DFT results

According to HSE12s, the (100) surface of Ti2Si [I4/mcm] (15.2 Å film) (remark: doubtful: it includes the strain energy of another functional's geometry) has a γ_surf of 3.0 J/m^2.
At the r2SCAN meta-GGA level, an Au3Sb2(010) slab [Ibam] (5.7 Å slab) shows a γ_surf of 0.5 J/m^2.
At the PBEsol+SOC level, the (100) surface of LuMn2Ge2 [I4/mmm] (3.8 Å film) shows a γ_surf of 1.8 J/m^2.
According to r2SCAN meta-GGA, the (100) surface of Cs2RuO2Cl4 [I4/mmm] (10.9 Å film) has a γ_surf of 0.1 J/m^2.
At the LAK level, a Ca2PF(010) slab [Pmmn] (6.4 Å slab) (remark: doubtful: it includes the strain energy of another functional's geometry) shows a γ_surf of 1.0 J/m^2.
According to r2SCAN meta-GGA, an In3NiMg3Ge2(10-10) slab [P-62m] (18.8 Å slab) has a γ_surf of 0.6 J/m^2.
At the HSE03 level, a Co3MnB2(110) slab [Fmm2] (7.2 Å slab) (remark: doubtful: it includes the strain energy of another functional's geometry) shows a γ_surf of 2.0 J/m^2.
According to r2SCAN meta-GGA, the (11-20) surface of Sc2BiSe [R3m] (3.9 Å film) has a γ_surf of 0.7 J/m^2.
According to BEEF-vdW, a Ga2NbTa2(100) slab [P4/mbm] (10.3 Å slab) (remark: doubtful: it includes the strain energy of another functional's geometry) has a γ_surf of 2.6 J/m^2.
According to MACE-MPA-0 (machine-learned potential), a Ga2PtMgSr(100) slab [Imm2] (4.4 Å slab) has a γ_surf of 0.7 J/m^2.
According to HSE06 hybrid DFT, a NiMg5(101) slab [P4/mmm] (9.0 Å slab) (remark: doubtful: it includes the strain energy of another functional's geometry) has a γ_surf of 0.9 J/m^2.
According to DFT (PBEsol), a SnGa2In(101) slab [P4/nmm] (4.1 Å slab) has a γ_surf of 0.5 J/m^2.
At the DFT (PBEsol) level, an Al3Ag2(0001) slab [R-3m] (10.8 Å slab) shows a γ_surf of 1.2 J/m^2.
According to DFT (PBEsol), a RaF2(110) slab [Fm-3m] (4.5 Å slab) has a γ_surf of 0.4 J/m^2.
According to WC, a Bi2CaO4(001) slab [C2/m] (6.1 Å slab) (remark: doubtful: it includes the strain energy of another functional's geometry) has a γ_surf of 0.3 J/m^2.
According to r2SCAN meta-GGA, a Hg2CdSSe2(100) slab [Cmc21] (19.2 Å slab) has a γ_surf of 0.2 J/m^2.
According to r2SCAN-L, an Ir5CrV4(101) slab [P4/mmm] (10.7 Å slab) (remark: doubtful: it includes the strain energy of another functional's geometry) has a γ_surf of 2.7 J/m^2.
According to optPBE-vdW, the (110) surface of MnCo4Al5 [P4/mmm] (4.0 Å film) (remark: doubtful: it includes the strain energy of another functional's geometry) has a γ_surf of 2.2 J/m^2.
According to r2SCAN+D3(BJ)-ATM, a ZnRh2Ge(110) slab [P4/mmm] (8.5 Å slab) has a γ_surf of 1.4 J/m^2.
According to DFT (PBEsol), an Al2O3(10-10) slab [P63/mmc] (10.5 Å slab) has a γ_surf of 1.6 J/m^2. In the lab, Al2O3 (phase not stated) shows a mean surface energy of 0.905 J/m² (polycrystal).
At the DFT-LDA level, a ZnBe2Te3(010) slab [Cc] (6.1 Å slab) (remark: doubtful: it includes the strain energy of another functional's geometry) shows a γ_surf of 0.6 J/m^2.
At the HSE12s+SOC level, a NbSi(001) slab [P213] (10.0 Å slab) (remark: doubtful: it includes the strain energy of another functional's geometry) shows a γ_surf of 2.1 J/m^2.
At the DFT-LDA level, a Sn2Au3Sr(110) slab [C2/m] (9.2 Å slab) (remark: doubtful: it includes the strain energy of another functional's geometry) shows a γ_surf of 1.0 J/m^2.
At the DFT (PBEsol) level, an Al5Ni(11-20) slab [P-3m1] (4.2 Å slab) shows a γ_surf of 1.3 J/m^2.